| Crystal | Case | Method | Remark | Result |
|---|---|---|---|---|
| Ru(CH3NC(CH3)NCH2)(Me-amd)(CO)2 adsorbed on Ru/Si-terminated CsCl-type RuSi(110) | Me-amd: N,N'-dimethylacetamidinate | rev-vdW-DF2 | some starts fell apart, so it may be short-lived | q_ads (Bader) -1.70 e; work function change upon adsorption at one adsorbate per 1.7 nm² -1.14 eV; maximum harmonic vibrational wavenumber of the adsorbate 3068 1/cm |
| reaction Ru(cymene)(chd)* + O* → Ru(cyclo[C(CH(CH2)(CH3))CHCHC(CH3)CHCH])(chd)* + OH* on Ru(10-15) precovered with 5.9 O per nm² | 1.69 nm² cell, chd: 1,3-cyclohexadiene, cymene: p-cymene | harmonic transition-state theory on optB88-vdW//rev-vdW-DF2 | the same calculation in rev-vdW-DF2 missed its lab check on clean surfaces' barriers; the layer rearranges into a higher form than its reference, and a lower one may exist; an adsorbed state may be short-lived; it may split as it lands; the search may have missed a lower arrangement of the layer; may be too fast, as any rise to the separated fragments isn't counted | lg(kf/s⁻¹) at 200 °C, site-normalised, unit coverages -1.2; lg(kf/s⁻¹) at 300 °C, site-normalised, unit coverages 1.1; lg(kf/s⁻¹) at 400 °C, site-normalised, unit coverages 2.8 |
| amorphous In-Ga-Zn oxide (In:Ga:Zn = 1:2:1) | O atom (bonded to 2 Ga and 1 Zn; 3.71 Å from the defect) at interstitial H (charge +1; as a hydroxyl; nearest metals Ga at 2.3 Å, Zn at 2.4 Å, Ga at 2.5 Å, Zn at 2.7 Å and Ga at 2.9 Å) | r²SCAN | not checked against measurements; a learned potential made the glass; without the cell's charged background, about 0.2 eV higher per unit of positive charge; with the core hole its sign may differ | O 1s BE shift (initial state only) vs. mean O BE of the defect-free film -0.62 eV; initial-state oxygen 1s core-electron binding energy minus that of the same atom without the defect 0.02 eV |
| gas-phase reaction YCp2F → YCp2 + F | - | r2SCAN-D4//PBE0-D3(BJ) | not checked against measurements | ΔH_diss(298 K) of the bond 659.5 kJ mol⁻¹ |